Calculated properties

Formula, Symmetry, experimental value, Theory, Result
monoclinic AlMn5, "P2/m, #10", -, r²SCAN, density 5.86 g/cm³; energy above competing phases 29 meV/atom; cohesive energy 3.38 eV/atom; states at Fermi level 0.48 per eV per atom
orthorhombic Ca23Ge4TeO32, "Amm2, #38", -, r²SCAN, bulk modulus 112 GPa
rhombohedral Zn12Mg4SeS15, "R3m, #160", -, r²SCAN, formation energy -1.13 eV/atom
chalcopyrite cadmium silicon arsenide, "I-42d, #122", "density = 5.117 g/cm³ (chalcopyrite, X-ray)", r²SCAN, density 5.04 g/cm³; energy above competing phases -48 meV/atom